NdTe2Se in Cmcm, orthorhombic
functional: rev-vdW-DF2
remark: 4f moments left out
net spin moment: 0.00 μ_B/atom

CsPb2SnO6 in C2/m, monoclinic
functional: DFT (r2SCAN)
net spin moment: 0.00 μ_B/atom

Cd2GeSe4 in I-42m, tetragonal
functional: r²SCAN+rVV10
net spin moment: 0.00 μ_B/atom

tetragonal PTO
functional: r²SCANh
net spin moment: 0.00 μ_B/atom